Formula	System	Theory	Remark	Quadrupole coupling C_Q of ¹⁷O [MHz]
amorphous InGaZnO4 generated with a cooling rate of 3 K/ps	O atom (bonded to 1 In and 2 Ga; 3.35 Å from the defect) at an O vacancy (charge 0; the missing O was bonded to 3 In and 1 Zn; nearest metals Zn at 1.7 Å, In at 1.8 Å, In at 2.6 Å, In at 3.1 Å and In at 3.3 Å)	HSE06 on r2SCAN geometries	such values missed their lab check; a learned potential made the glass	4.15